[HSE06] InPuSnBr₆ (P3̄1c, #163): computed least direct gap = 2.30 eV
[HSE06] Ba₂NBr (R3̄m, #166): computed least direct gap = 1.91 eV, computed band gap with spin-orbit coupling = 1.90 eV
[HSE06] CsMn₂PuCl₈ (R3̄, #148): computed least direct gap = 3.72 eV
[r2SCAN+rVV10] Fr₂RbAsI₆ (Fm3̄m, #225): computed least direct gap = 2.65 eV, computed band gap with spin-orbit coupling = 2.33 eV, computed least direct gap with spin-orbit coupling = 2.40 eV
[r2SCAN] Pb₆In₁₀S₂₁ (C2/m, #12): computed least direct gap = 1.46 eV, computed band gap with spin-orbit coupling = 1.30 eV
[r2SCAN] RaScF₅ (Cmcm, #63): computed least direct gap = 5.98 eV, computed band gap with spin-orbit coupling = 5.91 eV
[HSE06] Cu₂CrCl₆ (P1̄, #2): computed least direct gap = 0.06 eV
[HSE06] NH₄V₃O₈ (P2₁/m, #11): computed least direct gap = 3.61 eV, computed band gap with spin-orbit coupling = 3.45 eV